1. amorphous Ga-Zn mixed oxide with a molar Ga-to-Zn ratio of 1:5, O atom (bonded to 1 Ga and 3 Zn; 2.91 Å from the defect) (the higher in coupling of 2 such) at interstitial H (charge -1; as a hydroxyl; nearest metals Ga at 2.2 Å, Ga at 2.5 Å, Zn at 2.6 Å, Zn at 2.6 Å and Zn at 2.9 Å): r²SCAN (remark: such values missed their lab check; a learned potential made the glass; it may ionize in a larger cell; metals trap two of the electrons, and in HSE06 such forms are almost never as stable as charge +1) NQCC C_Q for ¹⁷O 2.95 MHz, asymmetry η_Q of the quadrupole coupling tensor 0.79
2. ZnO, Pd substituting for Zn, +1 charge state, S = 3/2, near-C3v symmetry: HSE06 spin population summed over all O atoms 1.26 electrons, spin population summed over all Pd atoms 1.69 electrons, spin population summed over all Zn atoms 0.04 electrons